Computed values

| Formula | Symmetry | Case | Method | Remark | Result | lab value |
|---|---|---|---|---|---|---|
| Hf3CN2 | P6322 | (10-10) surface, 14.2 Å film | PBE | - | electron work function 3.23 eV | - |
| zinc-blende AlP | F-43m | (110)-oriented surface, 7.7 Å thick | PBE | doubtful: it includes the strain energy of another functional's geometry | E<sub>surf</sub> 0.92 J/m2 | - |
| beta-Sn<sub>3</sub>N<sub>4</sub> | - | - | PBE | - | E<sub>f</sub> 0.30 eV/atom | - |
| Al<sub>2</sub>Mg | - | film, in (0001) orientation,, film thickness ~7 Å, {111}-oriented with respect to the parent cubic axes | LDA+SOC | doubtful | near-Fermi-level density of states (DOS, window half-width ≈ 0.2 eV) 0.605 states/eV per atom | - |
| CdI2-type MgI<sub>2</sub> | P-3m1 | 2D form, number of layers: 2 | PBE+D3(BJ) | - | E<sub>vac</sub> − E<sub>CBM</sub> 2.72 eV | - |
| VTaN<sub>2</sub> | Cm | C at the N position (site 2 of 6), 8.33% C doping | revPBE | - | near-Fermi-level density of states (DOS, window half-width ≈ 0.4 eV) 0.192 states/eV per atom | - |
| Ag<sub>2</sub>O | P4<sub>2</sub>/nnm | Pt at the Ag position, biaxial ε<sub>∥</sub> = -0.8% on (001), doping level 1/16 | PBE | doubtful: it relaxed to a cell whose proportions differ from the given one's by over 8% | total spin magnetic moment of the cell 0.875 μ_B; highest spin magnetic moment among all atomic sites 0.438 μ_B | - |
| Sn<sub>4</sub>SeS<sub>3</sub> | Pm-3m | - | LDA | doubtful: it includes the strain energy of another functional's geometry | E<sub>mix</sub> (ref. SnSe and SnS, both Fm-3m) 11.05 meV/atom | - |
| LuYOsAg | F-43m | (110) surface, 4.8 Å film | PBEsol | - | E<sub>surf</sub> 1.27 J/m2 | - |
| CoSb<sub>3</sub> | Im-3 | neutral Sb antisite on the Co site, calculated in a cell of 32 atoms | mBJ | - | theoretical occupied-unoccupied gap 0.000 eV | - |
| C49 TiSi2 | Cmcm | Ge substituting for Si (12-fold site), 25% Ge | PBE | - | near-Fermi-level density of states (DOS, window half-width ≈ 0.4 eV) 0.294 states/eV per atom | - |
| CaGa2 | P63/mmc | (10-10) surface, 7.8 Å film | LDA | - | E<sub>surf</sub> 1.65 J/m2 | - |
| ilmenite NaSbO3 | R-3 | (10-11) surface, 9.0 Å film | PBE | - | E<sub>surf</sub> 0.92 J/m2 | - |
| SnZrSe<sub>4</sub> | P2/m | - | MACE-MPA-0 (machine-learned potential) | doubtful: it includes the strain energy of another functional's geometry | E<sub>f</sub> -0.78 eV/atom | - |
| BiSb<sub>5</sub>Se<sub>3</sub>Te<sub>6</sub> | P1 | Si at the Sb position (site 5 of 5), 1-in-10 replacement | r2SCAN+rVV10 | - | lattice constant a 4.191 Å; cell parameter along the b axis 11.06 Å; c-axis lattice parameter 11.25 Å; mean distance between the dopant and its 6 nearest neighbours 2.774 Å; volume change per atom -1.908 % | - |
| Th5Bi3 | P63/mcm | Sn substituting for Bi, 8.33% Sn | r2SCAN+SOC | - | near-Fermi-level density of states (DOS, window half-width ≈ 0.4 eV) 1.020 states/eV per atom | - |
| PtCrTe<sub>4</sub> | P-3m1 | (10-10)-oriented surface, 10.3 Å thick | PET-OMat-S (machine-learned potential) | - | E<sub>surf</sub> 0.54 J/m2 | - |
| MoSeTe | Pmma | 2D form, number of layers: 2 | PBE+D3(BJ) | - | ⟨d<sub>NN</sub>⟩ 2.591 Å; out-of-plane distance between the outermost atoms 10.36 Å; mean interlayer spacing ⟨d⟩ 6.679 Å | - |
| MnP-type MoAs | - | (100)-oriented surface, 9.1 Å thick | PBE | - | E<sub>surf</sub> 2.00 J/m2 | - |
| hexagonal WSi<sub>2</sub> | - | (0001)-oriented surface, 11.0 Å thick | WC | - | electron work function 4.36 eV | WSi2 (I4/mmm): work function 4.7 eV (approximate mid-value of reported values) |
| FeS | P4/nmm | 2D form, number of layers: 2 | PBE+D3(BJ) | doubtful | near-Fermi-level density of states (DOS, window half-width ≈ 0.2 eV) 0.507 states/eV per atom | - |
| CuPt-ordered In<sub>2</sub>AsSb | R3m | (11-20)-oriented surface, 8.9 Å thick | PBEsol | - | E<sub>vac</sub> − E<sub>CBM</sub> 4.02 eV | - |
| Al<sub>2</sub>GaIn<sub>3</sub>N<sub>6</sub> | Cm | - | PBEsol | - | avg. distance from Al to its 4 NNs 1.953 Å | - |
| CdSb | Pbca | (001)-oriented surface, 8.5 Å thick | r2SCAN | - | ⟨d<sub>NN</sub>⟩ 2.806 Å; film thickness measured between the outermost atomic centers 6.428 Å; minimum atomic pair distance r<sub>min</sub> 2.778 Å | - |